Simulation summary

Crystal  Symmetry  Case  Theory  Remark  Result
Pb3Hg2S4Se  I-4m2, tetragonal  on the lattice of Cd3Hg2S4Se  DFT-r2SCAN  -  computed band gap Eg 0.66 eV
LaCu5  F-43m, cubic  -  DFT-PBEsol  -  average DOS within approximately ±0.2 eV of the Fermi level 0.481 states/eV per atom; G_Hill 32.18 GPa; VRH Young's modulus 88.23 GPa; elastic constant C11 158.7 GPa; elastic constant C12 91.59 GPa; elastic constant C44 31.31 GPa
K2PbCl4  C2/m, monoclinic  +1.6% biaxial strain in the (001) plane, other dimensions held  DFT (LDA)  -  computed minimum direct band gap 3.132 eV
ZrVSb  I4/mmm, tetragonal  -  DFT-PBEsol  -  cell volume per atom 19.0 Å³/atom
La6Sb3PSe2  C2/m, monoclinic  -  DFT-HSE06  -  computed band gap Eg 0.00 eV
ordered Mg0.5Zn0.5LaSn  Immm, orthorhombic  -  r²SCAN+SOC  -  enthalpy of formation -0.64 eV atom⁻¹
K3Ag2AuAs2  C2/m, monoclinic  -2.4% biaxial strain in the (001) plane  DFT-HSE06  -  computed minimum direct band gap 1.382 eV
C6H6N2O2Te  P-1, triclinic  -  SG4  -  average electron effective mass 2.13 m_0
InNiGaF6  P312  -  DFT-PBEsol  -  lowest Γ-point phonon frequency excluding acoustic modes (imaginary reported as negative) 56.60 cm⁻¹
BaSnZrTiO6  P4mm  -2.25% biaxial strain in the (001) plane  DFT-PBEsol  -  computed band gap Eg 1.06 eV
SrNbB4  P6/mmm  -  DFT-PBEsol  -  enthalpy of formation -0.45 eV atom⁻¹
HgInBr4  P-1, triclinic  -  MACE-MPA-0+D3(BJ) (machine-learned potential)  -  B0 10 GPa
Cr4InTe8  F-43m, cubic  spins up-up-down-down  WC  -  magnetic moment 0.00 Bohr magnetons per atom
Ca3BiClBr2  P4/mmm, tetragonal  -  SevenNet-0+D3(BJ) (machine-learned potential)  -  G_Hill 13.57 GPa; VRH Young's modulus 36.10 GPa; elastic constant C11 81.25 GPa; elastic constant C12 14.02 GPa; elastic constant C13 12.63 GPa; elastic constant C33 77.72 GPa
Ru3PtAl4  Pmmm, orthorhombic  -  SevenNet-0 (machine-learned potential)  -  B0 181 GPa
Sc4AuCu2Ga  R-3m  -  DFT-PBEsol  -  enthalpy of formation -0.52 eV atom⁻¹
BaZnAsF  P4/nmm  -  PBEsol+D3(BJ)  doubtful: it includes the strain energy of another functional's geometry  enthalpy of formation -1.91 eV atom⁻¹
LaYAl2  P4/mmm  -  DFT-PBEsol  -  computed band gap Eg 0.00 eV
Rh7Zn  Fm-3m, cubic  -  DFT-HSE06  without LO-TO splitting  highest optical phonon frequency at Γ 258 cm⁻¹
mu-Ta7Co6  -  +3% uniaxial strain along [0001]  DFT-PBEsol  -  average DOS within approximately ±0.4 eV of the Fermi level 1.139 states/eV per atom; E(ε) − E(0) 12.77 meV/atom; uniaxial tensile stress (negative in compression) 9.699 GPa
CaMgPF  P4/nmm, tetragonal  -  rev-vdW-DF2  without LO-TO splitting  highest optical phonon frequency at Γ 404 cm⁻¹
Pb4Zr3O10  I4/mmm  -  mBJ  -  orientationally averaged effective hole mass (harmonic average) 0.720 m_0; median optical transition energy E_med 6.828 eV
Ca2GeS4  P2_1/m, monoclinic  -  DFT-HSE06  -  computed band gap Eg 3.31 eV
C5H3Br2N  Fmm2, orthorhombic  -  DD-PBE0  -  computed minimum direct band gap 6.191 eV
Hf2Te3OCl4  Cm  -  GW (G0W0@r²SCAN)  -  computed band gap Eg 2.38 eV
CuCd2Sn3O6  P4mm, tetragonal  -  r²SCAN+rVV10  -  enthalpy of formation -1.06 eV atom⁻¹
SnC6Si  Amm2  -2% uniaxial strain along [010]  r²SCAN+rVV10  doubtful: two programs disagree under rev-vdW-DF2  unit-cell parameter c 13.68 angstrom
NaScSe2  P3m1, trigonal  on the lattice of CuScSe2  HSEsol  -  computed minimum direct band gap 3.075 eV; orientationally averaged effective hole mass (harmonic average) 0.770 m_0
TiZnGa2  P4/mmm, tetragonal  -  WC  -  average DOS within approximately ±0.2 eV of the Fermi level 0.280 states/eV per atom; mean Fermi velocity ⟨vF⟩ 6.781 10⁵ m/s
FeCu2Ga  P4/mmm  -  DFT (LDA)  -  VRH Poisson's ratio 0.313; polycrystalline P-wave velocity 5.677 km s⁻¹; polycrystalline transverse sound velocity 2.963 km s⁻¹; ΘD (elastic) 440.0 K
Mo2NiCuAl4  Amm2, orthorhombic  -  DFT (LDA)  -  average DOS within approximately ±0.2 eV of the Fermi level 0.615 states/eV per atom
Tl2TeO4  I4/mmm  -  DFT-PBEsol  -  cell volume per atom 16.1 Å³/atom